DFT results

| Crystal | Symmetry | Theory | Mass that the first step takes up as H2 [%] |
|---|---|---|---|
| intermetallic Sc₆Ni₂Ru | Immm | r2SCAN | 0.83 |